DFT results

silicon (Si), Fe-H pair (Feᵢ–Hᵢ), charge +2, spin 3/2, about Cs symmetry, nucleus: Fe with 10 Si at 2.42 to 2.81 Å, part of the defect and with the most spin by DD-PBE0 on HSE06 geometries (remark: transition-metal guests' couplings missed their lab check; the orbital term is left out, and may be large) => isotropic ⁵⁷Fe hyperfine coupling constant A_iso -12.9 MHz, b(⁵⁷Fe) in A∥ = a + 2b -1.67 MHz